DFT results

Q: What does r²SCAN+rVV10 give for Ba1 Ge1 Rh1 Sr1 (space group R3m)?
A: The G is 7.2 GPa, the E is 19.8 GPa, the lateral contraction ratio ν is 0.37, the density is 4.81 g/cc, the modulus of hydrostatic compression is 22.8 GPa and the A^U is 6.9.

Q: What does r²SCAN+rVV10 give for 121Sb Mössbauer spectroscopy of Ca2 Cd1 Sb2 (space group Cmc2<sub>1</sub>)?
A: The mean isomer shift δ with respect to InSb is 1.07 mm/s.